Calculated properties

| crystal | case | method | remark | d(O–Si) [angstrom] | oxygen–vanadium bond distance to the adsorbate [angstrom] |
|---|---|---|---|---|---|
| α-cristobalite SiO₂(101) surface with 4.9 single silanol groups per nm² | surface O atom (bonded to Si, and to V of the adsorbate; 0.1 Å above the adsorbate-free surface's top heavy atom) beside the adsorbed product of the step O-H* + VOCl3 → O-VCl3(OH)*, adsorption density 0.61 nm⁻² | r2SCAN+rVV10 | the product may have lower forms | 1.64 | 1.73 |